Computed values

We ran WC on the (110) facet of tetragonal ordered Hf0.5Zr0.5N (P4/mmm, tetragonal) (d_slab = 9.1 Å) and found that its electronic DOS in a window of about ±0.2 eV centered on the Fermi energy is 0.396 states/eV per atom.
When the (10-10) facet of anti-NiAs-type niobium nitride (d_slab = 10.3 Å) is calculated with WC, the electronic DOS in a window of about ±0.2 eV centered on the Fermi energy is 0.510 states/eV per atom.
We ran rev-vdW-DF2 on a sheet of FeGa2S4 (P-3m1) (1 layer) and found that its electronic DOS in a window of about ±0.2 eV centered on the Fermi energy is 0.607 states/eV per atom, its near-E_F spin polarization is -47.64 % and its maximum local spin moment is 3.228 Bohr magnetons.
We ran GGA-PBE on the (100) surface of WTiO4 (I-4m2) (3.9 Å film) and found that its electronic DOS in a window of about ±0.2 eV centered on the Fermi energy is 0.493 states/eV per atom.
When a film, in (11-20) orientation, of tantalum carbide (TaC) (thickness ~11 Å, Ge replacing the outermost C atoms) is calculated with r2SCAN+SOC, the electronic DOS in a window of about ±0.2 eV centered on the Fermi energy is 0.674 states/eV per atom.
When the (100) facet of tetragonal PdAu3 (I4/mmm, tetragonal) (d_slab = 8.1 Å) is calculated with WC, the electronic DOS in a window of about ±0.2 eV centered on the Fermi energy is 0.337 states/eV per atom.
When the (001) facet of body-centered cubic molybdenum (d_slab = 9.4 Å) is calculated with GGA-PBEsol, the electronic DOS in a window of about ±0.2 eV centered on the Fermi energy is 0.960 states/eV per atom.
We ran GGA-PBE on the (11-20) surface of CdMnSSe (R3m) (7.6 Å film) (remark: not the ground state) and found that its electronic DOS in a window of about ±0.2 eV centered on the Fermi energy is 0.150 states/eV per atom, its near-E_F spin polarization is -0.89 % and its maximum local spin moment is 4.056 Bohr magnetons.